Calculated properties

At the r2SCAN level, the (100) facet of CaCuAl [I4/mmm] (8.6 Å thin film) shows a WF of 3.43 eV. According to r²SCAN+rVV10, rhombohedral GST-427 has a unit-cell parameter a of 4.230 Å and a length of lattice vector c of 72.60 Å. In experiments on Ge4Sb2Te7 (R-3m), a = 4.207, c = 72.79 Å (trigonal). At the r2SCAN level, Ti3CuAg2Al9 [R3] shows a density of states N(E) averaged over approximately E$_{F}$ ± 0.4 eV of 0.562 states/eV per atom and an enthalpy of mixing ΔH$_{mix}$ from the P3m1 end members TiCuAl$_{3}$ and TiAgAl$_{3}$ of 3.098 meV/atom. At the rMS-RPBEl level, the neutral $\mathrm{Va_{Ba}}$ defect in Ba$_{4}$Sb$_{3}$ [I-43d] (28-atom cell, Ba-rich growth conditions) (remark: doubtful: it includes the strain energy of another functional's geometry) shows an E$_{form}$ of 3.51 eV.